Calculations on Co9GdSi2 (I4_1/amd) with r²SCAN (remark: doubtful: it includes the strain energy of another functional's geometry) yield an enthalpy of formation of -0.2 eV/atom. With GGA-PBEsol, we obtain for Co substituting for Ir in Y3Ir2Pd (Cmmm) (25% Co) an electronic density of states near the Fermi level (within about 0.4 eV) of 0.521 states/eV per atom, a spin polarisation near the Fermi level of -4.81 %, a M_tot per cell of 0.437 μ_B and a maximum local spin moment of 0.644 μ_B.